DFT results

| compound | system | method | remark | result |
|---|---|---|---|---|
| GaAs(110), outermost Ga atoms each bonded to one OH, outermost As atoms each bonded to one H | reaction O-H* + Ti(NMe2)4 → O-Ti(NMe2)3* + HNMe2 (first ligand exchange), slab model with a 1.35 nm² lateral cell | transition-state theory on HSE06-D3(BJ)//r2SCAN+rVV10 | r2SCAN+rVV10 missed its lab check on barriers | log₁₀ of the first-order rate constant for reaction from the adsorbed state, in s⁻¹, at 100 °C 9.6; log₁₀ of the first-order rate constant for reaction from the adsorbed state, in s⁻¹, at 200 °C 10.1; log₁₀ of the first-order rate constant for reaction from the adsorbed state, in s⁻¹, at 300 °C 10.5; log₁₀ of the first-order rate constant for reaction from the adsorbed state, in s⁻¹, at 400 °C 10.8 |
| clean Ge(001)-2x1 | reaction Sb(CH3)3(g) → Sb(CH3)2* + CH3* (dissociative adsorption; the two halves go to facing atoms of two dimer rows) at whichever two nearby dimer atoms give the lowest path (bare Ge and bare Ge), slab model with a 2.56 nm² lateral cell | transition-state theory on RPBE//r2SCAN+rVV10 | r2SCAN+rVV10 missed its lab check on barriers | log₁₀ of the first-order rate constant for reaction from the adsorbed state, in s⁻¹, at 300 °C 1.0; log₁₀ of the first-order rate constant for reaction from the adsorbed state, in s⁻¹, at 400 °C 2.7; log₁₀ of the first-order rate constant for reaction from the adsorbed state, in s⁻¹, at 500 °C 3.9 |
| α-cristobalite SiO2(101) with a single-silanol surface concentration of 4.9 × 10¹⁴ cm⁻² | reaction O-WF5* + Me2NNH2 → O-WF4(NHNMe2)* + HF (co-reactant's ligand exchange; following O-H* + WF6 → O-WF5* + HF; the grafted W is bonded to one O of the surface), simulation box cross-sectional area: 1.63 nm2 | transition-state theory on rev-vdW-DF2//r2SCAN+rVV10 | r2SCAN+rVV10 missed its lab check on barriers | log10 of the first-order rate constant in s⁻¹ for barrier crossing from the adsorbed state at 100 °C -1.3; log10 of the first-order rate constant in s⁻¹ for barrier crossing from the adsorbed state at 200 °C 1.2; log10 of the first-order rate constant in s⁻¹ for barrier crossing from the adsorbed state at 300 °C 2.8; log10 of the first-order rate constant in s⁻¹ for barrier crossing from the adsorbed state at 400 °C 3.9 |
| clean (10-10)-oriented β-Si3N4 surface | etch step CH2F2(g) → CH2F (on 1 N) + F (on 1 Si), with the surface's N-Si parted (CH2F2 breaking its C-F bond), simulation box with 1.32 nm² in-plane area | transition-state theory on HSE06-D3(BJ)//r2SCAN+rVV10 | not checked against measurements | log₁₀ k at 25 °C (barrier crossing from the start of the path, k in s⁻¹) 11.4; log₁₀ k at 250 °C (barrier crossing from the start of the path, k in s⁻¹) 11.8; log₁₀ k at 600 °C (barrier crossing from the start of the path, k in s⁻¹) 12.0 |
| chlorinated α-Al2O3(0001) with 5.1 terminal Cl/nm² and 5.1 bridging OH/nm² | reaction O-H* + SiH(NMe2)3 → O-SiH(NMe2)2* + HNMe2 (first ligand exchange), slab model with a 1.37 nm² lateral cell | transition-state theory on RPBE//r2SCAN+rVV10 | r2SCAN+rVV10 missed its lab check on barriers | common logarithm of the rate constant in s⁻¹ for going from an intermediate over the barrier at 100 °C -51.2; common logarithm of the rate constant in s⁻¹ for going from an intermediate over the barrier at 200 °C -37.6; common logarithm of the rate constant in s⁻¹ for going from an intermediate over the barrier at 300 °C -28.7; common logarithm of the rate constant in s⁻¹ for going from an intermediate over the barrier at 400 °C -22.5 |
| H-Si(111) surface | reaction GeH3SiH3(g) + H* → SiH3* + GeH4(g) (exchange with a surface group; the molecule's Si atom gives one of its own H atoms to the leaving group, and takes the surface's) at a surface Si atom, simulation box cross-sectional area: 1.15 nm2 | transition-state theory on HSE06-D3(BJ)//r2SCAN+rVV10 | not checked against measurements | log10 of the first-order rate constant in s⁻¹ for barrier crossing from the adsorbed state at 800 °C 3.8 |
| Ge(001)-(2×1) with all other surface sites capped by H | reaction AsH2C(CH3)3(g) → AsHC(CH3)3* + H* (dissociative adsorption; AsHC(CH3)3 goes to the Ge atom and H to the Sn atom) at the two atoms of one dimer (bare Ge and bare Sn), slab model with a 2.56 nm² lateral cell | transition-state theory on RPBE//r2SCAN+rVV10 | r2SCAN+rVV10 missed its lab check on barriers | log₁₀ of the first-order rate constant for reaction from the adsorbed state, in s⁻¹, at 300 °C 6.5; log₁₀ of the first-order rate constant for reaction from the adsorbed state, in s⁻¹, at 400 °C 7.4; log₁₀ of the first-order rate constant for reaction from the adsorbed state, in s⁻¹, at 500 °C 8.1 |
| Cl-covered Ru(10-10) (6.5 Cl atoms per nm² on the terrace) | etch step *RuOCl + *Cl → RuOCl2(g) (the Ru is an adatom, and takes Cl from the terrace), periodic surface cell, 0.92 nm² in area | transition-state theory on RPBE//r2SCAN+rVV10 | not checked against measurements; its electronic state is in doubt; r2SCAN+rVV10's magnetism here may be an artefact; the products lie above the transition state; the saddle may be that of another motion | log10 of the rate constant for crossing the barrier (in s⁻¹) at 25 °C 7.7; log10 of the rate constant for crossing the barrier (in s⁻¹) at 250 °C 10.0; log10 of the rate constant for crossing the barrier (in s⁻¹) at 600 °C 11.3 |
| (100)-oriented Si0.5Ge0.5 with every surface dimer passivated as Si–OH and Ge–H, on alternate sides of the dimer row | etch step (*Ge)2(*GeH)Si(OH) + H2O(g) + H2O(g) → (*Ge)(*GeH)Si(OH)2 + *GeH + H2O(g) (H2O breaking the Si-Ge back bond, with a second H2O as the proton's relay), central Si with r(Si–O) = 1.66 Å and r(Si–Ge) = 2.39, 2.39, 2.46 Å before reaction, scissile bond 2.39 Å, A_cell = 1.22 nm² | transition-state theory on r2SCAN+rVV10 | this method missed its lab check on barriers; one random arrangement of the alloy | base-10 logarithm of the first-order rate constant in s⁻¹ for reaction of the adsorbed reactant at 25 °C -12.8; base-10 logarithm of the first-order rate constant in s⁻¹ for reaction of the adsorbed reactant at 250 °C -2.5; base-10 logarithm of the first-order rate constant in s⁻¹ for reaction of the adsorbed reactant at 600 °C 3.0 |
| α-AlF3(01-12) with a single AlF3 ad-unit | ligand transfer F* + AlCl3 → Cl* + AlFCl2, which hands Cl to the added Al atom (originally bonded to 5 F), periodic surface cell, 1.92 nm² in area | transition-state theory on ωB97M-V//r2SCAN+rVV10 | r2SCAN+rVV10 missed its lab check on barriers; a higher saddle may lie on the way; a lower path may exist; the barrier may be largely the molecule's release from another site; the products lie above the transition state | log10 of the first-order rate constant in s⁻¹ for reaction of the adsorbed reactant at 150 °C -9.1; log10 of the first-order rate constant in s⁻¹ for reaction of the adsorbed reactant at 250 °C -4.7; log10 of the first-order rate constant in s⁻¹ for reaction of the adsorbed reactant at 350 °C -1.7 |